interstitial C atom beneath the W(110) surface, 1.8 C atoms/nm², most stable site 2.15 to 4.3 Å deep by rev-vdW-DF2 => vertical position of C above the clean surface's outermost atoms -3.24 Å, C–W nearest-neighbour distance 1.97 Å, net charge on carbon (Bader partitioning) -1.54 e
sinoite (disilicon dinitride oxide), P_Si–H_i, charge -1, spin 1/2, about C1 symmetry, nucleus: Si with 3 N at 1.64 to 1.75 Å and 1 O at 1.65 Å, 4.1 Å from the atom with the most spin by HSE06 (remark: this charge is never the stable one; the isotropic part lacks core polarization) => smallest-magnitude principal value of the ²⁹Si hyperfine tensor -6.88 MHz, ²⁹Si hyperfine parameter A_2 (principal values ordered by magnitude) -7.27 MHz, largest-magnitude principal component of A(²⁹Si) -10.5 MHz
ZrCl4 on hydroxylated α-Al2O3(0001) with 15.3 bridging OH per nm², coverage 0.73 per nm², intact by RPA@PBEsol//r2SCAN+rVV10 (remark: not checked against measurements) => adsorption energy, defined as E(adsorbate/surface) − E(surface) − E(free adsorbate) -2.29 eV
the aqueous equilibrium [SiO2(C2H3O2)(OH)]²⁻ + C2H4O2 + H2O ⇌ [Si(C2H3O2)2(OH)4]²⁻, ligand, in any protonation state: acetate by r2SCAN-D4/SMD//B3LYP-D4 with no outer waters (remark: not checked against measurements, and ωB97M-V/SMD's mean absolute error on binding constants is 8.1 log units) => log_10 K (25 °C) 5.2
the gas-phase dissociation RuBr2(CO)4⁺ → RuBr2(CO)3⁺ + CO by ωB97M-V//ωB97X-D3(BJ) (remark: not checked against measurements) => energy of dissociation at 0 K 1.47 eV
single Cu adatom at an A-type step on Cu(111) with 50% Zn in the edge row, at every other site by r2SCAN+rVV10 (remark: this method missed its lab check on metal adatoms; the added element's arrangement is assumed) => E_ads(step foot) relative to the gas-phase atom (negative = exothermic) -3.838 eV
the reaction MoO(NH)Cl4* → MoO(NH)Cl3* + Cl* on Mo/N-terminated β-Mo2N(001) by r2SCAN+rVV10//rev-vdW-DF2 (remark: the same calculation in rev-vdW-DF2 missed its lab check) => intrinsic activation energy of the surface step, from the adsorbed reactant 0.03 eV
gas-phase reaction PH2(NHMe) → PH + MeNH2 by PBE0-D3(BJ) (remark: not checked against measurements) => heat of reaction at 298 K (ΔH, negative if exothermic) 207.5 kJ mol⁻¹, reaction entropy change at 298 K, 1 bar 143 J/(mol K)
surface reaction MoF2_ads → MoF_ads + F_ads on Mo(110) with 3.6 × 10¹⁴ cm⁻² of preadsorbed F, 1.12 nm² cell by optB88-vdW//rev-vdW-DF2 (remark: the same calculation in rev-vdW-DF2 missed its lab check on clean surfaces' barriers) => intrinsic activation energy of the surface step, from the adsorbed reactant 0.96 eV, transition-state energy relative to the separately adsorbed products 0.73 eV, E_TS(covered) − E_TS(clean), both relative to the gas phase -0.02 eV
3R-MoS2 [R3m], B on Mo's site by r2SCAN+rVV10 with HSE06 band edges (remark: this method missed its lab check on levels) => zero-phonon line (ZPL) for electron capture at q = 0 1.04 eV, relaxation energy for electron capture in charge state 0 0.04 eV, emission FWHM at 300 K for electron capture in charge state 0 0.11 eV
Ga2O3 with an amorphous structure, O atom (bonded to 3 Ga; 2.58 Å from the defect) at an O vacancy (charge 0; the missing O was bonded to 3 Ga; nearest metals Ga at 1.4 Å, Ga at 1.5 Å, Ga at 2.3 Å, Ga at 3.2 Å and Ga at 3.6 Å) by r2SCAN (remark: such values missed their lab check; a learned potential made the glass) => ¹⁷O QCC (C_Q) 5.70 MHz, electric field gradient asymmetry parameter 0.36
pair of neutral Kr and Pb atoms in vacuum, lowest electronic state found by scalar-relativistic r2SCAN => HOMO energy at 0.8 Å -3.34 eV, HOMO energy at 0.9 Å -3.27 eV, HOMO energy at 1 Å -3.34 eV, HOMO energy at 1.1 Å -3.44 eV, HOMO energy at 1.2 Å -3.52 eV, HOMO energy at 1.3 Å -3.56 eV